Task: estimate the r2SCAN+rVV10 result for the clean Pd(111) surface after uptake of 5.1 Cl atoms/nm² (0.79 nm² supercell) (remark: its electronic state is in doubt; r2SCAN+rVV10's magnetism here may be an artefact).
Answer: pre-modification mean Bader charge of surface Pd that becomes bonded to 1 added Cl -0.04 e, mean atoms-in-molecules (AIM) Bader charge after the modification for surface Pd having 1 added Cl in its coordination shell 0.12 e, average initial length of the Pd–Pd back bonds left unbroken by the modification, for surface Pd atoms that bond to 1 added Cl 2.754 Å and mean bond distance from surface Pd carrying 1 added Cl to its back-bonded Pd neighbors, intact bonds, after modification 2.751 Å

Task: estimate the transition-state theory on r2SCAN+rVV10 result for the etch step HF(g) → F (on 1 Ga) + H (on 1 Sb) (HF splitting its H-F bond, starting over Ga and Sb) on bare GaSb(110) (1.58 nm² cell) (remark: not checked against measurements).
Answer: log₁₀[r(1 Torr, 25 °C)/s⁻¹] for reaction from the gas phase (r per free site) 3.9, log₁₀[r(1 Torr, 250 °C)/s⁻¹] for reaction from the gas phase (r per free site) 3.5, log₁₀[r(1 Torr, 600 °C)/s⁻¹] for reaction from the gas phase (r per free site) 3.4, log10(k/s⁻¹) for barrier crossing from the adsorbed state at 25 °C 5.9, log10(k/s⁻¹) for barrier crossing from the adsorbed state at 250 °C 8.6 and log10(k/s⁻¹) for barrier crossing from the adsorbed state at 600 °C 10.0

Q: What does HISS give for the F-decorated dangling bond on an N atom bonded to two Ga and one Al near the interface between Al₂O₃ and the Al₀.₂₅Ga₀.₇₅N(0001) substrate (Al₂O₃/Al₀.₂₅Ga₀.₇₅N interface 2, nitrogen-polar (000-1) orientation of the Al₀.₂₅Ga₀.₇₅N, 1.3 Å into the Al₀.₂₅Ga₀.₇₅N) (remark: one site in one model; the site was built around H, so may be tight; a lower structure may be missing; not checked against measurements)?
A: The energy required to remove the F atom to a free neutral atom at fixed defect charge 0 is 2.32 eV and the F BE w.r.t. isolated atom (Fermi level at Al₀.₂₅Ga₀.₇₅N VB maximum, positive = bound) is 2.32 eV.

Task: estimate the harmonic transition-state theory on RPBE//rev-vdW-DF2 result for the reaction HCl* → Cl* + H* on Al-terminated RuAl(100) precovered with 5.6 Cl per nm² (1.07 nm² cell) (remark: an adsorbed state may be short-lived; the search may have missed a lower arrangement of the layer).
Answer: log10 of the forward rate constant in s⁻¹ at 200 °C 9.1, log10 of the forward rate constant in s⁻¹ at 300 °C 9.9 and log10 of the forward rate constant in s⁻¹ at 400 °C 10.4